Computed values

Q: What does DD-RSH-CAM give for Se vacancy in Ag2CdSiTeSe3 in Cm (site 2a at 0.85 0 0.7)?
A: The charge-state transition level (2+/0) referenced to the VBM is 0.36 eV, the charge-state transition level (2+/0) under the CBM is 1.15 eV, the charge-state transition level (0/1−) referenced to the VBM is 1.15 eV and the charge-state transition level (0/1−) under the CBM is 0.37 eV.

Q: What does r2SCAN meta-GGA give for a C–Fe defect pair ($\mathrm{C_{O}}$–$\mathrm{Fe_{Ga}}$) in beta-Ga$_2$O$_3$ (remark: the host may rearrange around C_O–Fe_Ga(+5); C_O–Fe_Ga(+5) may not be converged)?
A: The charge-state transition level (5+/3+) referenced to the VBM is 0.84 eV.

Task: estimate the HSE06 hybrid DFT result for Mg on the La site ($\mathrm{Mg_{La}}$) in monoclinic Ca$_4$LaO(BO$_3$)$_3$ in Cm, #8.
Answer: charge-state transition level (0/1−) referenced to the VBM 0.62 eV and charge-state transition level (0/1−) under the CBM 5.44 eV

Task: estimate the PBE0 result for a boron–nitrogen divacancy ($\mathrm{V_{B}}$–$\mathrm{V_{N}}$) in h-BN in P6$_3$/mmc, #194 (remark: the host may rearrange around v_B–v_N(-2)).
Answer: charge-state transition level (1−/2−) referenced to the VBM 4.48 eV

Task: estimate the r2SCAN+rVV10 with HSE06 band edges result for a F antisite on the S site ($\mathrm{F_{S}}$) in tetragonal SrBiS$_2$F in P4/nmm, #129 (on the 2c site with fractional coordinates (0.25, 0.25, 0.81)) (remark: further charges may be stable; By its imaginary polar vibration the perfect crystal would distort at 0 K, and these numbers are for the undistorted form).
Answer: charge-state transition level (1+/0) referenced to the VBM 1.22 eV and charge-state transition level (1+/0) under the CBM 0.00 eV

Task: estimate the HSE06 hybrid DFT result for a Rb interstitial ($\mathrm{Rb_{i}}$) in monoclinic Rb$_2$(OH)Br in P2$_1$/m, #11.
Answer: charge-state transition level (1+/0) referenced to the VBM 4.87 eV and charge-state transition level (1+/0) under the CBM 0.18 eV

Task: estimate the HSE06 hybrid DFT result for a Cu monovacancy ($\mathrm{V_{Cu}}$) in orthorhombic Cu$_2$CdGeSe$_4$ in Pmn2$_1$, #31.
Answer: charge-state transition level (0/1−) referenced to the VBM 0.05 eV and charge-state transition level (0/1−) under the CBM 0.89 eV

Task: estimate the r2SCAN+rVV10 with HSE06 band edges result for O vacancy in Pb2Ti3O8 in C2/m (site 8j at 0.09 0.23 0.89) (remark: further charges may be stable).
Answer: charge-state transition level (2+/0) referenced to the VBM 2.32 eV and charge-state transition level (2+/0) under the CBM 0.50 eV